DFT results

At the LDA level, a neutral Hf vacancy (site 3 of 4) in Hf4Zr2C3N3 (Pmm2) (24-atom cell, from the pure elements) (remark: doubtful: it includes the strain energy of another functional's geometry) shows an energy of formation of 7.34 eV.

At the HSE06 level, the (010) surface plane of SrBiF5 (C2/c, no. 15) (8.0 Å film) shows a computed minimum direct band gap of 5.929 eV.

At the HSE06 level, the (010) surface plane of Be2Zn3SSe4 (Cm, no. 8) (3.8 Å film) shows an ionization energy of 6.70 eV.

At the r2SCAN+SOC level, the neutral N interstitial in Ag4Cu3 (R-3m, no. 166) (28-atom cell, Cu-rich) (remark: doubtful: it includes the strain energy of another functional's geometry) shows an energy of formation of 1.03 eV.